Simulation summary

Dissolved Ge in titanium trialuminide (space group I4/mmm) (element-rich limits at μ_i = μ_i(pure element) or where a vacancy formation energy reaches zero, other compounds neglected) was studied in PBEsol on r2SCAN geometries (remark: the same calculation in r2SCAN missed its lab check; this route is in doubt), where its equilibrium activation energy of diffusion by Al vacancies, from its most stable site (Ti-rich) equals 2.79 eV and its equilibrium activation energy of diffusion by Al vacancies, from its most stable site (Al-rich) equals 3.33 eV.
Within r2SCAN, dissolved Mg in scandium trialuminide (space group Pm-3m) (element-rich limits at μ_i = μ_i(pure element) or where a vacancy formation energy reaches zero, other compounds neglected) (remark: this method missed its lab check) is found to have an equilibrium activation energy of diffusion by Al vacancies, from its most stable site (Al-rich) of 2.78 eV and an equilibrium activation energy of diffusion by Al vacancies, from its most stable site (Sc-rich) of 1.97 eV.